{"formula": "beta-GaInO3", "xc": "SevenNet-l3i5 (machine-learned potential)", "ΔHf [eV per atom]": -1.72}